Calculated properties

## CrVO4 (C2/m)
r2SCAN+U results
11 component of the elastic stiffness tensor in Voigt notation: 319 GPa
12 component of the elastic stiffness tensor in Voigt notation: 107 GPa
13 component of the elastic stiffness tensor in Voigt notation: 89.5 GPa
22 component of the elastic stiffness tensor in Voigt notation: 351 GPa
23 component of the elastic stiffness tensor in Voigt notation: 85.4 GPa
33 component of the elastic stiffness tensor in Voigt notation: 234 GPa

## La₂CoNi (Amm2)
r2SCAN meta-GGA results
44 component of the elastic stiffness tensor in Voigt notation: 16.3 GPa
55 component of the elastic stiffness tensor in Voigt notation: 13.0 GPa
66 component of the elastic stiffness tensor in Voigt notation: 15.5 GPa